- titanium selenide TiSe [No. 194]: HSE06 electronic density of states near the Fermi level (within about 0.2 eV) 0.355 states/eV per atom, mean magnitude of the group velocity on the Fermi surface 2.999 10⁵ m/s
- CuGeBiTe [No. 160]: HSE06 electronic density of states near the Fermi level (within about 0.2 eV) 0.083 states/eV per atom
- HfZr2VN4 [Pmmm], on the lattice of HfZr2TiN4: LDA electronic density of states near the Fermi level (within about 0.2 eV) 0.493 states/eV per atom, highest spin magnetic moment among all atomic sites 0.000 Bohr magnetons
- Ta2MoSi6 [C222]: MS-B86bl electronic density of states near the Fermi level (within about 0.2 eV) 0.312 states/eV per atom